Simulation summary

Calculations on a (110) slab of CdF2 (P42/mnm) (10.8 Å thick layer) with PBEsol yield an electron affinity (EA) of 5.47 eV. In the lab, CdF2 (fluorite, Fm-3m) shows an electron affinity of 4 eV (single crystal, photoemission yield).

Calculations on a (111) film of Hf3Si (about 7 Å thick) with rMGGAC yield an electron work function of 4.07 eV.

With r2SCAN, we obtain for a (010) slab of MgCdZn3Te5 (Cm) (4.4 Å thick layer) a surface formation energy of 0.26 J m⁻².

Calculations on NiAl2O4 (Imma) with MS1 yield a calculated largest eigenvalue gap in the neighborhood of the Fermi level of 2.640 eV and a calculated HOMO-LUMO gap of 2.640 eV. In the lab, NiAl2O4 (spinel, Fd-3m) shows an optical gap of 3.34 eV (ceramic, 298 K, direct-transition plot, UV-Vis absorption).

With HSEsol, we obtain for a slab cut parallel to the (100) plane of MgZrSb (~11 Å thick, indexed on the ordered crystal's axes, outermost Mg replaced by Zn) an electron work function of 4.02 eV.

Calculations on P(O) (site 5 of 6) in Bi2Ti4O11 (P-1) (1/22 substitution) with LDA yield a calculated HOMO-LUMO gap of 0.097 eV.

Calculations on a (11-20) slab of WC-type RuB (7.1 Å thick layer) with optPBE-vdW yield an electron work function of 4.61 eV.

With HSE06, we obtain for Nb(Pt) (site 5 of 5) in Pt5Se9Te (P1) (1/10 substitution) (remark: doubtful: it includes the strain energy of another functional's geometry) an energy of substitution of -0.33 eV.

With r2SCAN+rVV10, we obtain for Ta(V) in Mg2VNi9 (P4/mmm) (1/4 substitution) (remark: doubtful: it includes the strain energy of another functional's geometry) an energy of substitution of -0.44 eV.

With HSE06, we obtain for Pb(Sn) (site 2 of 2) in Sn3Ge2Se10 (P-3m1) (1/9 substitution) an electronic density of states near the Fermi level (within about 0.4 eV) of 0.249 states/eV per atom.

With WC, we obtain for a (010) slab of Ag2CdSiS3Se (Cm) (3.9 Å thick layer) (remark: doubtful: it includes the strain energy of another functional's geometry) a surface formation energy of 0.44 J m⁻².

Calculations on a (001) slab of Nb4SbSe8 (F-43m) (15.8 Å thick layer) with HISS yield an electron work function of 5.01 eV.

With mBEEF, we obtain for Mg15Co (P-6m2) an electronic density of states near the Fermi level (within about 0.4 eV) of 0.394 states/eV per atom, a spin polarization ratio near the Fermi energy of -19.13 % and a maximum local spin moment of 1.773 μB.

With v2-sregTM, we obtain for a (10-11) slab of Mo2Al (P-3m1) (6.6 Å thick layer) an electronic density of states near the Fermi level (within about 0.2 eV) of 0.613 states/eV per atom.

Calculations on As(N) in rocksalt AlN (1/27 substitution) with PBEsol yield an energy of substitution of 8.41 eV.

Calculations on Nb9Pd26Ge (I4/mmm) with PBEsol yield an electronic density of states near the Fermi level (within about 0.4 eV) of 0.495 states/eV per atom.